Simulation summary

With RPBE on r²SCAN+rVV10 geometries, we obtain for a shorted capacitor of wurtzite Al0.67Sc0.33N (0001) between Mo(110) electrodes (8 cation planes thick, ordered alloy with zigzag chains of the rarer cation, bcc Mo strained to fit the film, abrupt single-domain model, with 1/3 N removed for each outermost cation at its top interface, polarized away from the top interface) (remark: not checked against measurements; includes any change in the interface's reconstruction) an energy change from the stoichiometric interface (relative to N2 at 0 K, uncorrected) of 1.46 eV per N removed.